Computed values

RPBE//r²SCAN+rVV10 predicts that the etch step *PtCl3 + *Cl → PtCl4(g) (the Pt is an adatom, and takes Cl from the terrace) on Pt(111) whose terrace holds 0.9 Cl atoms per nm² (1.07 nm² cell) (remark: not checked against measurements; its electronic state is in doubt; the open-shell product is less sure) has an effective activation energy Ea,eff (largest uphill climb from any state to a later one, desorption included) of 2.34 eV. RPBE on rescaled rev-vdW-DF2 geometries predicts that inward diffusion of F at the Ru(0001) surface (1.7 F atoms/nm², from its most stable site on the surface to that 2.15 to 4.3 Å deep) (remark: not checked against measurements) has an overall energy barrier without zero-point correction of 7.73 eV. BEEF-vdW on rescaled rev-vdW-DF2 geometries predicts that H diffusion into the Rh(111) surface (1.8 H atoms/nm², from its most stable site up to 2.15 Å deep to that 2.15 to 4.3 Å deep) has an overall energy barrier without zero-point correction of 0.54 eV. HSE06-D3(BJ)//r²SCAN+rVV10 predicts that the etch step *Hf + *NH2 + HBr(g) → *Hf-Br + NH3(g) (HBr turning NH2 into NH3) on aminated monoclinic-phase HfO2(001) whose surface holds 3.8 bridging NH2 and 3.8 bridging OH per nm² (1.06 nm² cell) (remark: not checked against measurements; a better way to the gas may need less; no saddle was found; the surface is metastable, as it has a lower form) has an effective activation energy Ea,eff (largest uphill climb from any state to a later one, desorption included) of 1.18 eV. rev-vdW-DF2 gives outward diffusion of O at the ferromagnetic Ni(111) surface (2.1 O atoms/nm², from its most stable site 2.15 to 4.3 Å deep to that up to 2.15 Å deep) an overall energy barrier without zero-point correction of 1.25 eV, a ZPE correction to the activation energy of 0 eV and a pre-exponential factor k0 of the rate coefficient at 300 °C of 5.5e+12 s⁻¹. rev-vdW-DF2 gives H diffusion into the Ir(111) surface (the most weakly bound atom of an adsorbed layer of 10.3 H atoms/nm² (6 per cell), with the others left on the surface, from its most stable site on the surface to that up to 2.15 Å deep) (remark: not checked against measurements; a lower route may have been missed; the saddle leads to a state with another adatom moved) an overall energy barrier without zero-point correction of 1.46 eV, a ZPE correction to the activation energy of -0.03 eV and a pre-exponential factor k0 of the rate coefficient at 300 °C of 6.2e+12 s⁻¹. RPBE//r²SCAN+rVV10 gives the ligand transfer F* + Sn(acac)2 → acac* + SnF(acac), which hands acac to a top La atom (originally bonded to 9 F) on LaF3(0001) (1.33 nm² cell) (remark: r2SCAN+rVV10 missed its lab check on barriers; a higher saddle may lie on the way; a lower path may exist; the ligand ends on another atom; the saddle covers only a later part of the step) an effective activation energy Ea,eff (largest uphill climb from any state to a later one, desorption included) of 0.92 eV. HSE06-D3(BJ)//r²SCAN+rVV10 predicts that the etch step (*Ge)SiF3 + F(g) → *Ge• + SiF4(g) (F• breaking the last Si-Ge back bond, from the Si side; once the site has reacted with 2 F2) on Si0.5Ge0.5(100)-(2×1) with one F per dimer atom (at a site where one Si atom starts bonded to F at 1.56, F at 1.59, F at 1.59, Ge at 2.36 Å, 1.22 nm² cell) (remark: this method missed its lab check on barriers; its electronic state is in doubt; no saddle was found; one random arrangement of the alloy; semilocal DFT tends to lower or remove radicals' barriers) has an effective activation energy Ea,eff (largest uphill climb from any state to a later one, desorption included) of 0.48 eV. rev-vdW-DF2//r²SCAN+rVV10 predicts that the reaction Ge2H6(g) + Cl* → GeH3* + GeH3Cl(g) (exchange with a surface group; the two bonds swap partners) at a surface Si atom on Cl-covered Si(001)-2×1 (2.36 nm² cell) (remark: not checked against measurements; includes a rearrangement after desorption) has a maximum uphill energy along the full pathway through desorption, from any state to any later one of 2.22 eV. RPBE on rescaled rev-vdW-DF2 geometries gives C out-diffusion at Si-terminated CoSi2(111) (2.0 C atoms/nm², from its most stable site 2.58 to 5.16 Å deep to that up to 2.58 Å deep) (remark: not checked against measurements; the thin clean slab is slightly more stable with its upper planes slid; a whole plane shifted sideways, so it may depend on the slab's size; metastable, as a structure with a displaced host atom lies lower; the saddle leads to a state with a displaced host atom) an overall energy barrier without zero-point correction of 0.66 eV. RPBE//r²SCAN+rVV10 gives the ligand transfer F* + SiCl2(CH3)2 → Cl* + SiFCl(CH3)2, which hands Cl to a top Al atom (originally bonded to 5 F) on five-coordinate site of α-AlF3(01-12) (1.92 nm² cell) (remark: r2SCAN+rVV10 missed its lab check on barriers; the ligand ends on another atom) an effective activation energy Ea,eff (largest uphill climb from any state to a later one, desorption included) of 0.64 eV. r²SCAN+rVV10 on rescaled rev-vdW-DF2 geometries gives inward diffusion of B at the Ru/Si-terminated CsCl-type RuSi(110) surface (1.4 B atoms/nm², from its most stable site on the surface to that up to 2.15 Å deep) (remark: not checked against measurements) an overall energy barrier without zero-point correction of 0.20 eV. RPBE on rescaled rev-vdW-DF2 geometries predicts that outdiffusion of atomic fluorine at the aluminum/cobalt-terminated CoAl(110) surface (1.5 F atoms/nm², from its most stable site up to 2.15 Å deep to that on the surface) (remark: not checked against measurements) has an overall energy barrier without zero-point correction of 0.04 eV. RPBE on rescaled rev-vdW-DF2 geometries gives H out-diffusion at the Cu(100) surface (1.7 H atoms/nm², from its most stable site up to 2.15 Å deep to that on the surface) an overall energy barrier without zero-point correction of 0.30 eV. rev-vdW-DF2//r²SCAN+rVV10 predicts that the reaction H(g) + H* → H2(g) (abstraction by a radical) at a surface In atom on H-passivated InN(0001) (H on three top atoms in four, 1.30 nm² cell) (remark: r2SCAN+rVV10 missed its lab check on barriers; no saddle was found) has a maximum uphill energy along the full pathway through desorption, from any state to any later one of 0.11 eV. r²SCAN+rVV10 predicts that the etch step (*O)3SiF + H2O(g) + H2O(g) → (*O)2SiF(OH) + *OH + H2O(g) (H2O breaking the Si-O back bond, with a second H2O as the proton's relay) on (101) surface of α-cristobalite SiO2 with a single-silanol density of 4.9 nm⁻² (1.63 nm² cell) (remark: this method missed its lab check on barriers; a better way to the gas may need less) has a largest forward energy span between any two states of the reaction profile, including desorption of 1.49 eV.